Ba2OI2 (Cmmm, No. 65) was studied in PBE, where its mean high-frequency relative permittivity equals 4.190.

Within r2SCAN+D3(BJ), InSc3N4 (R-3m, No. 166) is found to have a mean high-frequency relative permittivity of 8.653 and an orientationally averaged refractive index in the long-wavelength limit of 2.942.

Within PBE, AlGaAs2 (P3m1, No. 156) (+1.2% isotropic strain within the (0001) plane) (remark: doubtful) is found to have a mean high-frequency relative permittivity of 12.62 and an orientationally averaged refractive index in the long-wavelength limit of 3.552.

bismuth chloride (BiCl3) (Pm-3m, No. 221) (-1% isotropic strain within the (001) plane) was studied in PBEsol (remark: doubtful: the k-mesh, or the interpolation on it, may be too coarse), where its mean high-frequency relative permittivity equals 5.103 and its orientationally averaged refractive index in the long-wavelength limit equals 2.259.

Ga7P5As2 (R3m, No. 160) was studied in PBE (remark: doubtful), where its mean high-frequency relative permittivity equals 11.78 and its orientationally averaged refractive index in the long-wavelength limit equals 3.432.

Within PBEsol, Sc2InBN4 (Cm, No. 8) (remark: doubtful) is found to have a mean high-frequency relative permittivity of 8.193 and an orientationally averaged refractive index in the long-wavelength limit of 2.862.

CdS (P63mc) was studied in PBEsol (remark: doubtful), where its mean high-frequency relative permittivity equals 6.394 and its orientationally averaged refractive index in the long-wavelength limit equals 2.529. Experiment gives CdS (wurtzite, P63mc) an electronic permittivity of 5.2 (averaged) and a refractive index of 2.506 (at 589 nm, 293 K).

AgSrSF (P4/nmm, No. 129) was studied in PBEsol (remark: doubtful), where its mean high-frequency relative permittivity equals 5.344 and its orientationally averaged refractive index in the long-wavelength limit equals 2.312.

Within PBE, 2H-aluminum phosphide is found to have a mean high-frequency relative permittivity of 8.154. As measured, AlP (F-43m) has an electronic permittivity of 7.5 (300 K).

boron nitride (BN) (F-43m, No. 216) (-1.6% isotropic strain within the (001) plane) was studied in revPBE+D3(BJ), where its mean high-frequency relative permittivity equals 4.600. Experimentally, unstrained BN (zincblende, F-43m) has an electronic permittivity of 4.5.

Within PBE, TiGeO4 (Cmmm, No. 65) (remark: doubtful) is found to have a mean high-frequency relative permittivity of 6.029 and an orientationally averaged refractive index in the long-wavelength limit of 2.455.

AgLiS (Cmcm) was studied in LDA, where its mean high-frequency relative permittivity equals 7.250 and its orientationally averaged refractive index in the long-wavelength limit equals 2.692.